Calculated properties

Task: estimate the r2SCAN result for BaCo2P4 in I4/mmm.
Answer: volume 17.2 Å³/atom

Task: estimate the r2SCAN result for BaAg2Ga in R-3m.
Answer: volume 26.6 Å³/atom

Task: estimate the r2SCAN result for HgCaP₂O₇ in P-1.
Answer: volume 12.3 Å³/atom

Task: estimate the r2SCAN+rVV10 result for Sr6Br7Cl5 in Amm2.
Answer: volume 36.0 Å³/atom

Task: estimate the r2SCAN result for Pd₂Ni₇La₃ in R-3m.
Answer: volume 15.9 Å³/atom

Q: What does r2SCAN give for RuZr₅Sb₃ in P6₃/mcm?
A: The volume is 21.3 Å³/atom.

Task: estimate the r2SCAN+U result for Hf₂Fe₂Ca₃SiO₁₂ in I4₁/acd.
Answer: volume 12.5 Å³/atom

Q: What does r2SCAN give for AlCr₄Nb in F-43m?
A: The volume is 13.1 Å³/atom.